Calculated properties

cubic BN, Vac_B-H_i associate, charge -1, spin 1/2, about Cs symmetry, nucleus: B with 4 N at 1.52 to 1.58 Å, 1.52 Å from the atom with the most spin by hybrid DFT (HSE06) (remark: in a test radical the isotropic part was over 25% off the all-electron value) → principal ¹¹B hyperfine value (smallest in size) -14.0 MHz, principal ¹¹B hyperfine value (middle in size) -21.5 MHz, principal ¹¹B hyperfine value (largest in size) -22.3 MHz, core-polarization part of the isotropic ¹¹B hyperfine coupling 2.22 MHz
Si2N2O in Cmc21, Al on Si's site next to B on Si's site, charge 0, spin 1, about C1 symmetry, nucleus: B with 1 O at 1.44 Å and 3 N at 1.54 to 1.66 Å, part of the defect, 1.58 Å from the atom with the most spin by hybrid DFT (HSE06) (remark: in a test radical the isotropic part was over 25% off the all-electron value) → principal ¹¹B hyperfine value (smallest in size) -14.6 MHz, principal ¹¹B hyperfine value (middle in size) -17.0 MHz, principal ¹¹B hyperfine value (largest in size) -18.4 MHz, core-polarization part of the isotropic ¹¹B hyperfine coupling 1.85 MHz